First-principles data

| Compound | Space group | Case | Theory | Remark | Isotropic ¹⁷⁷Hf hyperfine coupling a [MHz] | Axial ¹⁷⁷Hf hyperfine coupling b (A∥ = a + 2b) [MHz] |
|---|---|---|---|---|---|---|
| ordered Hf0.5Zr0.5O2 | Pc, #7 | N_O-C_O, polar orthorhombic phase, Hf and Zr in alternate (001) planes, charge 0, spin 1/2, on the O site with 2 Hf and 2 Zr at a mean 2.19 Å and the O site with 2 Hf and 2 Zr at a mean 2.19 Å, about C1 symmetry, nucleus: Hf with 6 O at 2.07 to 2.22 Å and 1 C at 2.38 Å, 2.38 Å from the atom with the most spin | DD-PBE0 on HSE06 geometries | the isotropic part lacks core polarization | 65.4 | 5.37 |